SiC in P63mc, As_C at a triple Shockley stacking fault (3SSF) of type (5,3) on (0001), 4H polytype, Zhdanov symbol read towards the Si-terminated face, charge state q = +1 by r2SCAN (VASP) -> Bader charge of As at the site nearest the fault plane -1.9 e, closest arsenic–silicon contact at the position nearest the plane of the fault 2.194 Å, distance of the As atom from its nominal position when occupying the site nearest the fault plane 0.02 Å, Bader charge on As in the bulk-like region far from the fault -1.9 e, minimum As–Si distance far from the fault plane 2.195 Å, off-center displacement of As far from the fault 0.04 Å
zinc-blende GaAs, interstitial arsenic, charge -1, atom: As with 2 Ga at 2.34 to 2.38 Å and 1 As at 2.37 Å, part of the defect by r2SCAN meta-GGA -> QTAIM atomic charge of As in the ground state -0.49 e, Bader charge difference Δq of As (defective minus pristine crystal) 0.18 e
CuAu-I ordered In0.5Ga0.5As in P-4m2, vacant arsenic site next to a vacant gallium site, (001) layers occupied alternately by In and Ga (in practice a mostly random solid solution), charge q = 0 by r2SCAN meta-GGA -> mean Bader charge on 2 As atoms at 4.3 Å from the defect centre -0.69 e, mean Bader charge on 2 Ga atoms at 4.3 Å from the defect centre 0.64 e, mean Bader charge on 2 In atoms at 5.1 Å from the defect centre 0.69 e, atoms-in-molecules (AIM) charge of one gallium atom 5.2 Å from the defect's center 0.65 e, atoms-in-molecules (AIM) charge of one arsenic atom 5.4 Å from the defect's center -0.69 e
Ge in Fd-3m, arsenic at a substitutional germanium site at the extrinsic stacking fault on the (111) plane, 0 charge state, its own carrier present, heavy-doping regime by r2SCAN (VASP) -> Bader charge of As at the site nearest the fault plane -0.4 e, closest arsenic–germanium contact at the position nearest the plane of the fault 2.498 Å, distance of the As atom from its nominal position when occupying the site nearest the fault plane 0.01 Å, Bader charge on As in the bulk-like region far from the fault -0.4 e, minimum As–Ge distance far from the fault plane 2.507 Å, off-center displacement of As far from the fault 0.00 Å
GaN (gallium nitride) in P63mc, As substituting for N at a prismatic stacking fault (PSF) on (11-20), 1/2[1-101] translation, in the 0 charge state by r2SCAN meta-GGA -> Bader charge of As at the site nearest the fault plane -1.05 e, nearest-neighbour distance of As at the site closest to the fault plane 2.25 Å, Bader charge on As in the bulk-like region far from the fault -1.03 e, dNN(As) far from the fault 2.255 Å, relaxation volume at a bulk-like site far from the fault plane 17.3 Å3
InN (indium nitride) in P63mc, arsenic on a nitrogen site at an I2-type (0001) stacking fault, charge state 0 by r2SCAN meta-GGA -> Bader charge of As at the site nearest the fault plane -0.98 e, nearest-neighbour distance of As at the site closest to the fault plane 2.492 Å, Bader charge on As in the bulk-like region far from the fault -1.01 e, dNN(As) far from the fault 2.491 Å, relaxation volume at a bulk-like site far from the fault plane 18.9 Å3
Cu in Fm-3m, (111) cleavage with As replacing Cu atoms at the fracture plane, As at the cleaved surface after relaxation, As areal density 4.52 nm⁻², i.e. 1 per 4 in-plane primitive cells, uncharged cell, interlayer spacing 2.06 Å at the cut by r2SCAN meta-GGA -> As Bader charge -0.39 e, shortest As-Cu interatomic distance 2.542 Å, z(As) − z(topmost host atom) 0.28 Å